InW3 (Pm-3n, #223) was studied in PBEsol, where its compression modulus equals 256 GPa.
Within MACE-MPA-0 (machine-learned potential), ScInAl2N4 (P2/m) (+2% biaxial strain in the (001) plane, other dimensions held) is found to have a strain energy per atom of 13.12 meV atom⁻¹ and a mean in-plane normal stress in the tension-positive convention of 9.710 GPa.